First-principles data

HISS run on monoclinic AgSnMnTe₃ (P2₁/m, #11), (010) facet, 8.1 Å thick film finished: DOS near E_F (about ±0.2 eV) = 0.194 states/eV per atom, spin polarisation in the vicinity of the Fermi level = 98.81 %, max. atomic spin moment m_s = 4.392 Bohr magnetons
r2SCAN run on tetragonal CaAu₄Ag₂ (I4/mmm, #139), (101) facet, 4.3 Å thick film finished: DOS near E_F (about ±0.2 eV) = 0.341 states/eV per atom